Au2Sn in I4/mmm, (001) surface, 12.7 Å film
functional: DFT (PBEsol)
surface energy: 1.1 J/m2

tetragonal Y₅GeTe₄(001) surface in I4/m, 9.0 Å thick film
functional: PET-OMAD-S (machine-learned potential)
surface energy: 0.5 J/m2

FrLiMgTe2 in I-4m2, (100) surface, 13.9 Å film
functional: BEEF-vdW
remark: doubtful: it includes the strain energy of another functional's geometry
surface energy: 0.4 J/m2

tetragonal Pt₄Ni₃Sn(100) surface in I4/mmm, 3.9 Å thick film
functional: SevenNet-0 (machine-learned potential)
surface energy: 1.6 J/m2

orthorhombic MgScNi(001) surface in Cmcm, 7.5 Å thick film
functional: DFT (PBEsol)
surface energy: 1.4 J/m2

tetragonal Mn₂Fe₂PdNi₃(110) surface in P4/mmm, 3.7 Å thick film
functional: DFT (r2SCAN)
surface energy: 2.0 J/m2

tetragonal CaAu₂Si₂(100) surface in I4/mmm, 10.8 Å thick film
functional: r2SCAN+SOC
remark: doubtful: it includes the strain energy of another functional's geometry
surface energy: 1.0 J/m2

monoclinic TlHClBr(010) surface in Cm, 15.0 Å thick film
functional: DFT (PBEsol)
surface energy: 0.1 J/m2

monoclinic Hf₂CoAu(100) surface in P2₁/m, 10.0 Å thick film
functional: DFT (r2SCAN)
surface energy: 1.8 J/m2

RbCuCl3 in I4/mmm, (100) surface, 13.6 Å film
functional: DFT (PBEsol)
surface energy: 0.2 J/m2

tetragonal LaCoSi₃(100) surface in I4mm, 8.3 Å thick film
functional: DFT (r2SCAN)
surface energy: 1.3 J/m2

Sr3MgIn in Cmcm, (001) surface, 5.8 Å film
functional: hybrid DFT (HSE06)
remark: doubtful: it includes the strain energy of another functional's geometry
surface energy: 0.5 J/m2

tetragonal Ta₂VW₃(110) surface in P4/mmm, 6.7 Å thick film
functional: PET-OMat-S (machine-learned potential)
surface energy: 2.8 J/m2

rhombohedral V₄Mo(0001) surface in R-3m, 4.3 Å thick film
functional: DFT (r2SCAN)
surface energy: 3.0 J/m2

trigonal CoNiW₂P₄(11-20) surface in P-3m1, 8.2 Å thick film
functional: hybrid DFT (HSE06)
remark: doubtful: it includes the strain energy of another functional's geometry
surface energy: 2.5 J/m2

TiSiO4 in P-421m, (001) surface, 17.1 Å film
functional: DFT (r2SCAN)
surface energy: 2.4 J/m2

Ag8Al in I4/mmm, (001) surface, 6.1 Å film
functional: EAM (force field)
surface energy: 1.0 J/m2

Rb2MnHgCl6 in R-3, (11-20) surface, 10.9 Å film
functional: r2SCAN+rVV10
remark: not the ground state; doubtful: it includes the strain energy of another functional's geometry
surface energy: 0.3 J/m2

rhombohedral Au₆Cu₇(10-11) surface in R-3m, 4.2 Å thick film
functional: EAM (force field)
surface energy: 1.6 J/m2

rhombohedral Sc₄Au₂AgGa(11-20) surface in R-3m, 9.5 Å thick film
functional: DFT (r2SCAN)
surface energy: 1.2 J/m2

beta-RhBi₂(110) surface, 9.7 Å thick film
functional: DFT (PBEsol)
surface energy: 0.6 J/m2

rhombohedral CaAgF₃(11-20) surface in R3c, 11.9 Å thick film
functional: DFT (r2SCAN)
surface energy: 0.5 J/m2

tetragonal LaRh₂Si₂(100) surface in I4/mmm, 8.2 Å thick film
functional: DFT (PBEsol)
surface energy: 1.8 J/m2

trigonal Pb₂SnS₂Te(10-10) surface in P-3m1, 14.8 Å thick film
functional: PET-OMat-S (machine-learned potential)
surface energy: 0.2 J/m2